First-principles data

We ran PBEsol+DMFT on hexagonal NbCu2Al (P63/mmc) and found that its largest persistent d-electron local moment in the paramagnet is 0.103 μB, its largest instantaneous d-shell moment m_inst is 1.790 μB and its quasiparticle mass enhancement is 1.115.
We ran PBEsol+DMFT on cubic YCo4Ga (F-43m) (-3% uniaxial strain along [001]) and found that its largest persistent d-electron local moment in the paramagnet is 0.657 μB, its largest instantaneous d-shell moment m_inst is 1.555 μB and its quasiparticle mass enhancement is 2.135.
When Pd2B (I4/mcm) is calculated with PBEsol+DMFT, the largest persistent d-electron local moment in the paramagnet is 0.015 μB, the largest instantaneous d-shell moment m_inst is 0.811 μB and the quasiparticle mass enhancement is 1.041.
When tetragonal V3Se2 (I4/mmm) is calculated with PBEsol+DMFT, the largest persistent d-electron local moment in the paramagnet is 0.262 μB, the largest instantaneous d-shell moment m_inst is 1.923 μB and the quasiparticle mass enhancement is 1.320.
We ran PBEsol+DMFT on rhombohedral PtRh (R-3m) and found that its largest persistent d-electron local moment in the paramagnet is 0.182 μB, its largest instantaneous d-shell moment m_inst is 1.297 μB and its quasiparticle mass enhancement is 1.148.
When tetragonal LaCoAs (I41md) is calculated with PBEsol+DMFT, the largest persistent d-electron local moment in the paramagnet is 0.606 μB, the largest instantaneous d-shell moment m_inst is 1.523 μB and the quasiparticle mass enhancement is 1.818.
When tetragonal TiMoN (P4/nmm) is calculated with PBEsol+DMFT, the largest persistent d-electron local moment in the paramagnet is 0.068 μB, the largest instantaneous d-shell moment m_inst is 1.731 μB and the quasiparticle mass enhancement is 1.131.
We ran PBEsol+DMFT on B20 CoSi and found that its largest persistent d-electron local moment in the paramagnet is 0.086 μB, its largest instantaneous d-shell moment m_inst is 1.315 μB and its quasiparticle mass enhancement is 1.280.
We ran PBEsol+DMFT on Hf2TiSb (P4/mmm) and found that its largest persistent d-electron local moment in the paramagnet is 0.641 μB, its largest instantaneous d-shell moment m_inst is 1.731 μB and its quasiparticle mass enhancement is 1.396.
We ran PBEsol+DMFT on tetragonal CdCo2P2 (I4/mmm) (+1.5% biaxial strain in the (100) plane) and found that its largest persistent d-electron local moment in the paramagnet is 0.198 μB, its largest instantaneous d-shell moment m_inst is 1.366 μB and its quasiparticle mass enhancement is 1.377.
We ran PBEsol+DMFT on tetragonal Hf3TiC2N2 (P4mm) and found that its largest persistent d-electron local moment in the paramagnet is 0.113 μB, its largest instantaneous d-shell moment m_inst is 1.475 μB and its quasiparticle mass enhancement is 1.113.
When trigonal MgCdMo2N4 (P-3m1) (on the lattice of MgZnMo2N4) is calculated with PBEsol+DMFT, the largest persistent d-electron local moment in the paramagnet is 0.051 μB and the largest instantaneous d-shell moment m_inst is 1.650 μB.
When tetragonal Mn3AuN (P-4m2) is calculated with PBEsol+DMFT, the largest persistent d-electron local moment in the paramagnet is 3.148 μB and the largest instantaneous d-shell moment m_inst is 3.404 μB.
When FeAgO4 (I-4) is calculated with PBEsol+DMFT, the largest persistent d-electron local moment in the paramagnet is 0.860 μB and the largest instantaneous d-shell moment m_inst is 1.883 μB.
We ran PBEsol+DMFT on LaHfNi (P4/nmm) and found that its largest persistent d-electron local moment in the paramagnet is 0.041 μB, its largest instantaneous d-shell moment m_inst is 1.050 μB and its quasiparticle mass enhancement is 1.040.
We ran PBEsol+DMFT on L12 Fe3Ge (-1.6% biaxial strain in the (001) plane) and found that its largest persistent d-electron local moment in the paramagnet is 1.781 μB and its largest instantaneous d-shell moment m_inst is 2.317 μB.
We ran PBEsol+DMFT on orthorhombic NiCo3 (Pmmm) and found that its largest persistent d-electron local moment in the paramagnet is 0.910 μB, its largest instantaneous d-shell moment m_inst is 1.652 μB and its quasiparticle mass enhancement is 2.425.
When half-Heusler MnCoTe (-3% uniaxial strain along [111]) is calculated with PBEsol+DMFT, the largest persistent d-electron local moment in the paramagnet is 3.675 μB and the largest instantaneous d-shell moment m_inst is 3.797 μB.
We ran PBEsol+DMFT on tetragonal Cu2SiO4 (I-42d) and found that its largest persistent d-electron local moment in the paramagnet is 0.956 μB and its largest instantaneous d-shell moment m_inst is 0.981 μB.
We ran PBEsol+DMFT on VPbO2 (R-3m) and found that its largest persistent d-electron local moment in the paramagnet is 1.945 μB and its largest instantaneous d-shell moment m_inst is 2.157 μB.
When L10 IrMn (P4/mmm) (+0.75% uniaxial strain along [001]) is calculated with PBEsol+DMFT, the largest persistent d-electron local moment in the paramagnet is 3.045 μB and the largest instantaneous d-shell moment m_inst is 3.346 μB.
When orthorhombic LaMn2Ge2N (Cmmm) is calculated with PBEsol+DMFT, the largest persistent d-electron local moment in the paramagnet is 2.408 μB and the largest instantaneous d-shell moment m_inst is 2.857 μB.
We ran PBEsol+DMFT on tetragonal TaFePtPd (I-4m2) (+2% biaxial strain in the (001) plane) and found that its largest persistent d-electron local moment in the paramagnet is 1.895 μB, its largest instantaneous d-shell moment m_inst is 2.369 μB and its quasiparticle mass enhancement is 3.479.
We ran PBEsol+DMFT on tetragonal CaCo2SiSb (I4mm) (+1.2% biaxial strain in the (001) plane) and found that its largest persistent d-electron local moment in the paramagnet is 0.218 μB, its largest instantaneous d-shell moment m_inst is 1.376 μB and its quasiparticle mass enhancement is 1.412.
We ran PBEsol+DMFT on tetragonal TaGaCo2 (I4/mmm) and found that its largest persistent d-electron local moment in the paramagnet is 0.498 μB, its largest instantaneous d-shell moment m_inst is 1.464 μB and its quasiparticle mass enhancement is 1.881.
When monoclinic VW2S4 (C2/m) is calculated with PBEsol+DMFT, the largest persistent d-electron local moment in the paramagnet is 2.802 μB and the largest instantaneous d-shell moment m_inst is 3.018 μB.
We ran PBEsol+DMFT on orthorhombic PdO2F (C2221) (on the lattice of NiO2F) and found that its largest persistent d-electron local moment in the paramagnet is 0.536 μB, its largest instantaneous d-shell moment m_inst is 1.230 μB and its quasiparticle mass enhancement is 2.529.
When NiIn2 (Fm-3m) is calculated with PBEsol+DMFT, the largest persistent d-electron local moment in the paramagnet is 0.038 μB, the largest instantaneous d-shell moment m_inst is 0.942 μB and the quasiparticle mass enhancement is 1.140.
We ran PBEsol+DMFT on C40 CrSi2 (P6222) (at 15 GPa) and found that its largest persistent d-electron local moment in the paramagnet is 0.028 μB and its largest instantaneous d-shell moment m_inst is 1.777 μB.
We ran PBEsol+DMFT on orthorhombic TiMo2VSi4 (Pmm2) and found that its largest persistent d-electron local moment in the paramagnet is 0.271 μB, its largest instantaneous d-shell moment m_inst is 1.863 μB and its quasiparticle mass enhancement is 1.176.
When hexagonal Rh3Sn (P63/mmc) is calculated with PBEsol+DMFT, the largest persistent d-electron local moment in the paramagnet is 0.085 μB, the largest instantaneous d-shell moment m_inst is 1.239 μB and the quasiparticle mass enhancement is 1.178.
We ran PBEsol+DMFT on triclinic CuV2O6 (P-1) and found that its largest persistent d-electron local moment in the paramagnet is 0.773 μB and its largest instantaneous d-shell moment m_inst is 1.452 μB.